Simulation summary

Q: What does r²SCAN give for Ti2TaPd3Ge3 (Amm2) (+1.5% biaxial strain in the (100) plane)?
A: The lattice constant a is 3.700 Å, the lattice constant b is 11.51 Å, the lattice constant c is 6.690 Å, the density is 9.486 g/cm³, the mean distance to the nearest neighbour is 2.570 Å and the shortest distance from Pd to its first shell of neighbours is 2.472 Å.